{"compound": "SmPd5Ag4", "space_group": "Cmmm, no. 65", "method": "r²SCAN", "heat of formation [eV/atom]": -0.37}
{"compound": "AlS2", "space_group": "R3m, no. 160", "method": "rev-vdW-DF2", "heat of formation [eV/atom]": -0.59}
{"compound": "Bi3O3S", "space_group": "R-3", "method": "r²SCAN", "heat of formation [eV/atom]": -0.93}
{"compound": "Tl2Ni2(SO4)3 langbeinite", "method": "r2SCAN+U", "heat of formation [eV/atom]": -1.50}
{"compound": "Na2Zn15Al2", "space_group": "R-3m, no. 166", "method": "PBEsol", "heat of formation [eV/atom]": -0.02}
{"compound": "NaTiO2", "space_group": "P63/mmc, no. 194", "method": "r²SCAN", "heat of formation [eV/atom]": -2.69}
{"compound": "Ag2Cr3Hf4Si3O24", "space_group": "R32, no. 155", "method": "r²SCAN", "heat of formation [eV/atom]": -2.60}
{"compound": "FeBeB", "space_group": "Cmcm, no. 63", "method": "r²SCAN", "heat of formation [eV/atom]": -0.22}
{"compound": "Sc7O8", "space_group": "Fm-3m, no. 225", "method": "r²SCAN", "heat of formation [eV/atom]": -3.35}
{"compound": "Y3SiSe2", "space_group": "I4/mmm, no. 139", "method": "PBEsol", "heat of formation [eV/atom]": -1.57}
{"compound": "Ni3Pt3Rh4Ir2O18", "space_group": "P3, no. 143", "method": "r2SCAN+U", "heat of formation [eV/atom]": -0.89}
{"compound": "CuAu-ordered GaAlN2", "space_group": "P-4m2", "method": "r²SCAN", "heat of formation [eV/atom]": -1.12}
{"compound": "Rb3Au3Zn4", "space_group": "P-3m1, no. 164", "method": "r²SCAN", "heat of formation [eV/atom]": -0.24}
{"compound": "Be4Ti2O7", "space_group": "Cmc21", "method": "r²SCAN", "heat of formation [eV/atom]": -2.87}
{"compound": "Ba2SnSbO6", "space_group": "P4/mmm", "method": "r2SCAN+rVV10", "heat of formation [eV/atom]": -2.41}
{"compound": "Co2Zn", "space_group": "I4/mmm", "method": "r²SCAN", "heat of formation [eV/atom]": 0.02}